CrCaSi₂O₆ (space group C2/c, no. 15) | r²SCAN+U (remark: has imaginary modes; without LO-TO splitting) | maximum zone-center phonon frequency (no LO-TO splitting): 1054 1/cm
WCaBa₂N₄ (space group Fddd, no. 70) | DFT (r2SCAN) (remark: without LO-TO splitting) | maximum zone-center phonon frequency (no LO-TO splitting): 910 1/cm
CuC₂O₂N₂H₁₀Cl₂ (space group P1̄, no. 2) | r²SCAN+rVV10 (remark: without LO-TO splitting) | maximum zone-center phonon frequency (no LO-TO splitting): 3382 1/cm
Zn2Sn3O8 (space group C2/m) | DFT (r2SCAN) (remark: without LO-TO splitting) | maximum zone-center phonon frequency (no LO-TO splitting): 677 1/cm
Li2Ti6O13 (space group C2/m) | DFT (r2SCAN) (remark: without LO-TO splitting) | maximum zone-center phonon frequency (no LO-TO splitting): 934 1/cm
AlLaSrS₄ (space group P2₁/m, no. 11) | DFT (r2SCAN) (remark: has imaginary modes; without LO-TO splitting) | maximum zone-center phonon frequency (no LO-TO splitting): 491 1/cm
Pt₃Ca₂O₈ (space group R3̄m, no. 166) | DFT (r2SCAN) (remark: without LO-TO splitting) | maximum zone-center phonon frequency (no LO-TO splitting): 623 1/cm
PrBi2O4Br (space group P4/mmm) | DFT (r2SCAN) (remark: without LO-TO splitting) | maximum zone-center phonon frequency (no LO-TO splitting): 519 1/cm
Bi₂PdRuZr₂ (space group I4̄2d, no. 122) | DFT (r2SCAN) (remark: without LO-TO splitting) | maximum zone-center phonon frequency (no LO-TO splitting): 201 1/cm
TiBi₃Ag₃Se₈ (space group R3̄m, no. 166) | r²SCAN+rVV10 (remark: without LO-TO splitting) | maximum zone-center phonon frequency (no LO-TO splitting): 205 1/cm
SnEu (space group Cmcm, no. 63) | DFT (r2SCAN) (remark: without LO-TO splitting) | maximum zone-center phonon frequency (no LO-TO splitting): 153 1/cm
Al₂Ba₃Ge₂ (space group Immm, no. 71) | DFT (r2SCAN) (remark: without LO-TO splitting) | maximum zone-center phonon frequency (no LO-TO splitting): 360 1/cm
MgCr2Se4 (space group Fd-3m) | DFT (r2SCAN) (remark: without LO-TO splitting) | maximum zone-center phonon frequency (no LO-TO splitting): 296 1/cm
AuBiO₃ (space group Pbcm, no. 57) | DFT (r2SCAN) (remark: without LO-TO splitting) | maximum zone-center phonon frequency (no LO-TO splitting): 662 1/cm
Ir₃Mn (space group Pm3̄m, no. 221) | DFT (r2SCAN) (remark: without LO-TO splitting) | maximum zone-center phonon frequency (no LO-TO splitting): 209 1/cm
CdSO₄·H₂O (space group P2₁/c, no. 14) | DFT (r2SCAN) (remark: without LO-TO splitting) | maximum zone-center phonon frequency (no LO-TO splitting): 3304 1/cm
Hg₂NaO₂I (space group P6₂22, no. 180) | DFT (r2SCAN) (remark: without LO-TO splitting) | maximum zone-center phonon frequency (no LO-TO splitting): 593 1/cm
ZrNbP₃O₁₂ (space group R3c, no. 161) | DFT (r2SCAN) (remark: without LO-TO splitting) | maximum zone-center phonon frequency (no LO-TO splitting): 1287 1/cm
Cu4Al (space group P213) | DFT (r2SCAN) (remark: without LO-TO splitting) | maximum zone-center phonon frequency (no LO-TO splitting): 374 1/cm
Ni₄BaO₈ (space group R3̄m, no. 166) | r²SCAN+U (remark: without LO-TO splitting) | maximum zone-center phonon frequency (no LO-TO splitting): 650 1/cm
Sc₂Ba₃S₆ (space group I4/mmm, no. 139) | r²SCAN+rVV10 (remark: without LO-TO splitting) | maximum zone-center phonon frequency (no LO-TO splitting): 413 1/cm
PbZnF6 (space group R-3) | DFT (r2SCAN) (remark: without LO-TO splitting) | maximum zone-center phonon frequency (no LO-TO splitting): 545 1/cm
Fe₂CuSr₃O₈ (space group Pmm2, no. 25) | r²SCAN+U (remark: without LO-TO splitting) | maximum zone-center phonon frequency (no LO-TO splitting): 611 1/cm
BiSb₃Te₆ (space group R3m, no. 160) | r²SCAN+rVV10 (remark: without LO-TO splitting) | maximum zone-center phonon frequency (no LO-TO splitting): 171 1/cm
Ni₂AgF₆ (space group P4₂/mnm, no. 136) | r²SCAN+U (remark: has imaginary modes; without LO-TO splitting) | maximum zone-center phonon frequency (no LO-TO splitting): 511 1/cm
La₄N₂S₃ (space group C2/c, no. 15) | DFT (r2SCAN) (remark: without LO-TO splitting) | maximum zone-center phonon frequency (no LO-TO splitting): 539 1/cm
MgMn₂P₂O₈ (space group P1̄, no. 2) | r²SCAN+U (remark: without LO-TO splitting) | maximum zone-center phonon frequency (no LO-TO splitting): 1047 1/cm
ScMgRbCl₆ (space group P3̄1c, no. 163) | r²SCAN+rVV10 (remark: without LO-TO splitting) | maximum zone-center phonon frequency (no LO-TO splitting): 390 1/cm
FeYSbO₆ (space group P312, no. 149) | r²SCAN+U (remark: without LO-TO splitting) | maximum zone-center phonon frequency (no LO-TO splitting): 691 1/cm
MgAsS₃ (space group C2/m, no. 12) | r²SCAN+rVV10 (remark: without LO-TO splitting) | maximum zone-center phonon frequency (no LO-TO splitting): 432 1/cm
PuIn₂FeO₈ (space group Cmmm, no. 65) | r²SCAN+U (remark: without LO-TO splitting) | maximum zone-center phonon frequency (no LO-TO splitting): 723 1/cm
Hf₂MnBa₃O₉ (space group P3̄m1, no. 164) | r²SCAN+U (remark: without LO-TO splitting) | maximum zone-center phonon frequency (no LO-TO splitting): 790 1/cm